Simulation summary

Q: What does r²SCAN give for Mn migration by the vacancy mechanism in TiB2 (space group P6/mmm) (on Ti's site, paired with a vacancy of Ti)?
A: The Bader charge of Mn in the lowest-energy configuration is 0.99 e, the local magnetic moment on Mn in the most stable configuration is 2.88 μB, the defect-induced volume change upon relaxation, lowest-energy state is -3.0 Å^3, the shortest Mn-B distance in the lowest-energy state is 2.33 Å and the shortest Mn-Ti distance in the lowest-energy state is 2.99 Å.